Calculated properties

When the phosphorus-beryllium pair (P<sub>C</sub>–Be<sub>Si</sub>) in 4H-SiC (4H polytype, charge 0, spin 1/2, on the hexagonal site of Si and the quasi-cubic site of C, about C1 symmetry, nucleus: C with 1 Be at 1.81 Å and 3 Si at 1.85 to 1.86 Å, 3.0 Å from the atom with the most spin) is calculated with DD-PBE0 on HSE06 geometries, the isotropic ¹³C hyperfine coupling constant is 5.40 MHz, the anisotropic ¹³C HFC A<sub>aniso</sub> (A∥ = A<sub>iso</sub> + 2A_aniso) is 6.12 MHz and the site spin magnetisation (Voronoi-cell integration) is 0.057 electrons.
We ran HSE on the nitrogen-nitrogen pair (N<sub>C</sub>–N<sub>C</sub>) in diamond (C) (charge +1, spin 1/2, about D3d symmetry, nucleus: C with 4 C at 1.53 to 1.54 Å, 3.74 Å from the atom with the most spin, mean of 6 alike) and found that its isotropic ¹³C hyperfine coupling constant is 4.04 MHz, its anisotropic ¹³C HFC A<sub>aniso</sub> (A∥ = A<sub>iso</sub> + 2A_aniso) is 0.68 MHz, its site spin magnetisation (Voronoi-cell integration) is 0.004 electrons, its net s-electron spin within the atom's projector augmented-wave sphere is 0.001 electrons and its p-orbital spin population in the atom's PAW sphere is 0.002 electrons.